Simulation summary

At the AM05 level, IrAsSe (P213, no. 198) shows a median energy of the optical transitions of 3.739 eV.
At the DFT-PBEsol level, mercuric sulfide (Pmn21, no. 31) shows a median energy of the optical transitions of 3.336 eV.
According to DFT-r2SCAN, KAu2AsSe4 (I222) has a median energy of the optical transitions of 4.454 eV.
According to DSH, ilmenite-type cadmium titanium oxide has a median energy of the optical transitions of 9.143 eV.